At the DFT-r2SCAN level, the Ni1 Sc6 Zn5 (010) surface (Cmmm, orthorhombic) (20.8 Å thick layer) shows a density of states within about 0.2 eV of the Fermi energy of 0.703 states/eV per atom.

According to DFT-PBEsol, the Ag4 Rh1 Sc5 (101) surface (P4/mmm, tetragonal) (9.7 Å thick layer) has a density of states within about 0.2 eV of the Fermi energy of 1.009 states/eV per atom.